r²SCAN+D3(BJ) gives neutral interstitial La in CaLa₂O₆Ru (P2₁/c, no. 14) (simulation box of 40 atoms) a total spin moment per cell of 5 μ_B and a maximum atom-resolved spin moment of 1.256 μ_B. PBEsol predicts that a neutral vacant Na site (site 1 of 2) in I₆KNa₂Sc (R3, no. 146) (simulation box of 30 atoms) has a total spin moment per cell of 0.995 μ_B and a maximum atom-resolved spin moment of 0.144 μ_B. optB88-vdW predicts that a neutral vacant In site (site 2 of 7) in In₇P₅Sb₂ (R3m, no. 160) (simulation box of 42 atoms) (remark: doubtful: the moment doesn't fit the electron count, so bands are partly filled on this k-mesh) has a total spin moment per cell of 1.836 μ_B and a maximum atom-resolved spin moment of 0.209 μ_B. LAK gives an Au-on-Ti substitution in tausonite (STO) (12.5% Au doping) (remark: doubtful) a total spin moment per cell of 0.407 μ_B and a maximum atom-resolved spin moment of 0.201 μ_B. r²SCAN+rVV10 predicts that As substituting for O (site 3 of 3) in Sn2PO4Cl (Ama2) (1 in 24) has a total spin moment per cell of 1 μ_B and a maximum atom-resolved spin moment of 0.307 μ_B. HSE06 gives a neutral Sr interstitial in SrRhCoO6 (P312) (27-atom cell) a total spin moment per cell of 4 μ_B and a maximum atom-resolved spin moment of 0.443 μ_B. r2SCAN gives a neutral vacant Br site in Ag₂Br₂HgI₂ (P2, no. 3) (simulation box of 28 atoms) (remark: doubtful: the moment doesn't fit the electron count, so bands are partly filled on this k-mesh) a total spin moment per cell of 0.750 μ_B and a maximum atom-resolved spin moment of 0.186 μ_B. PBEsol predicts that a neutral As vacancy (site 2 of 2) in In2Al5P5As2 (R3m) (42-atom cell) (remark: doubtful: it relaxed to a cell whose proportions differ from the given one's by over 8%) has a total spin moment per cell of 0.752 μ_B and a maximum atom-resolved spin moment of 0.059 μ_B. LDA predicts that an In-on-Zn substitution (site 2 of 2) in CdMgSe₃Zn (P3m1, no. 156) (site fraction 1/6) (remark: doubtful) has a total spin moment per cell of 0.013 μ_B and a maximum atom-resolved spin moment of 0.002 μ_B. rVV10 predicts that a Ta-on-Bi substitution in rhombohedral bismuth telluride (R3̄m, no. 166) (site fraction 1/14) (remark: doubtful: the moment doesn't fit the electron count, so bands are partly filled on this k-mesh) has a total spin moment per cell of 1.54 μ_B and a maximum atom-resolved spin moment of 0.818 μ_B. rVV10 gives a Nb-on-Ti substitution in Hf₄S₁₀Ti (P3̄m1, no. 164) (site fraction 1/4) (remark: doubtful) a total spin moment per cell of 1 μ_B and a maximum atom-resolved spin moment of 0.373 μ_B. r2SCAN predicts that a Ga-on-C substitution in C₂MgNa₂O₆ (R3̄, no. 148) (site fraction 1/8) has a total spin moment per cell of 1 μ_B and a maximum atom-resolved spin moment of 0.152 μ_B. PBEsol gives a neutral Cl vacancy in GdH2O2Cl (P21/m) (24-atom cell) a total spin moment per cell of 27 μ_B and a maximum atom-resolved spin moment of 6.773 μ_B. r2SCAN predicts that an O-on-F substitution in F₈SrY₂ (P4/mmm, no. 123) (site fraction 1/24) has a total spin moment per cell of 1 μ_B and a maximum atom-resolved spin moment of 0.897 μ_B. DD-RSH-CAM gives a neutral vacant Ba site (13-fold site) in Ba₅Bi₂O₂ (P4/mmm, no. 123) (simulation box of 36 atoms) (remark: doubtful) a total spin moment per cell of 2 μ_B. vdW-DF2 gives a Zr-on-vanadium substitution (site 1 of 2) in Nb₂O₁₁SrV₂ (Cm, no. 8) (site fraction 1/4) a total spin moment per cell of 1 μ_B and a maximum atom-resolved spin moment of 0.377 μ_B.